Calculated properties

* intermetallic CaRu2Ga3(110) surface in Cmcm, 12.1 Å thin film: DFT (LDA) work function 3.72 eV
* terbium molybdenum silicide (Tb2Mo3Si4) in P2_1/c, (010) slab, 3.4 Å thin film: DFT-PBEsol work function 3.37 eV